| crystal | symmetry | case | functional | ion-clamped dielectric constant within the independent-particle approximation (IPA) |
|---|---|---|---|---|
| ZnMn4O5 | I-4 | gap: HSE06, wavelength: 589, thickness: 500 | r2SCAN+U with independent particles and HSE06's gap | 4.05 |